LMBJ predicts that RbMnSb (P4/nmm) has a magnetic moment of 0.00 μB per atom.
PBEsol+SOC predicts that V3Se2Te4 (P3m1) has a magnetic moment of 0.29 μB per atom.
optPBE-vdW gives RuAg2Br6 (R-3) a magnetic moment of 0.22 μB per atom.
B1WC predicts that MnScCsI6 (P312) has a magnetic moment of 0.56 μB per atom.
HSE gives FeMn3B3C (Pm) ((001) biaxial strain, ε = +1.6%) (remark: doubtful: it relaxed to a cell whose proportions differ from the given one's by over 8%) a magnetic moment of 1.52 μB per atom.
r²SCAN gives Ni3Pt2Co3Fe8 (Amm2) a magnetic moment of 1.92 μB per atom.
GGA-PBEsol gives gamma′-Co3Ti (+1.5% axial strain along [111] at fixed cross-section) (remark: doubtful) a magnetic moment of 0.66 μB per atom.
MGGAC gives Ir4MnNd2As3 (P-4m2) a magnetic moment of 1.03 μB per atom.
r²SCAN predicts that NiCu2Fe5 (R-3m) has a magnetic moment of 1.88 μB per atom.
LDA (VWN) gives NiTa3 (Pm-3n) (constrained to the Ta3Ru lattice) a magnetic moment of 0.00 μB per atom.
mBEEF gives CuCo3Ti2 (R-3m) (remark: doubtful) a magnetic moment of 0.28 μB per atom.
PBEsol+SOC predicts that CoCd6 (R-3) has a magnetic moment of 0.10 μB per atom.
GGA-PBEsol predicts that NiGdO2 (R-3m) has a magnetic moment of 1.50 μB per atom.
r²SCAN+SOC gives Mn2Rh3Ge (P-3m1) (at 6 GPa) a magnetic moment of 1.51 μB per atom.
LDA predicts that H4CrO2Cl2 (C2/m) (spins up-up-down) has a magnetic moment of 0.15 μB per atom.
r²SCAN gives GaMg5Mn2 (Pbam) a magnetic moment of 0.93 μB per atom.
rVV10+U gives MnLaSbO6 (P312) a magnetic moment of 0.33 μB per atom.
GGA-PBEsol predicts that Ru3MnW2 (P4/mmm) (remark: not the ground state; doubtful) has a magnetic moment of 0.09 μB per atom.
r²SCAN gives AlVTi5C3 (R3m) a magnetic moment of 0.10 μB per atom.
HSE gives perovskite NiKF3 (Pm-3m) a magnetic moment of 0.00 μB per atom.
optB86b-vdW predicts that Fe2Y3B2N3 (I4/mmm) (ferromagnetic) has a magnetic moment of 0.23 μB per atom.
r²SCAN predicts that InFeO4 (P21/c) has a magnetic moment of 0.50 μB per atom.
r²SCAN gives Al8Cu4Np (I4/mmm) (under biaxial strain of +4.5% in the (001) plane, other dimensions fixed) a magnetic moment of 0.34 μB per atom.
GGA-PBEsol predicts that In3Cu12Fe (P4/mmm) (+4.5% axial strain along [100] at fixed cross-section) has a magnetic moment of 0.16 μB per atom.
GGA-PBEsol gives Sn2Mn2U (I4/mmm) (remark: not the ground state) a magnetic moment of 1.43 μB per atom.
r²SCAN gives FeCaSrBaO6 (P4/nmm) a magnetic moment of 0.40 μB per atom.
MS-B86bl predicts that PbPtDy (F-43m) (constrained to the DyAuPb lattice) has a magnetic moment of 1.65 μB per atom.
optB88-vdW gives Ru5CrSi4 (P4/mmm) (remark: not the ground state) a magnetic moment of 0.21 μB per atom.
r²SCAN gives CdCuCoCr (P4/nmm) a magnetic moment of 0.96 μB per atom.
r²SCAN+rVV10 gives FeI3 (R-3) (constrained to the RuI3 lattice) a magnetic moment of 1.25 μB per atom.
optB88-vdW gives FeSi2 (I4/mmm) a magnetic moment of 0.22 μB per atom.
r²SCAN+rVV10 gives FeMnSe2F2 (Pm) a magnetic moment of 1.32 μB per atom.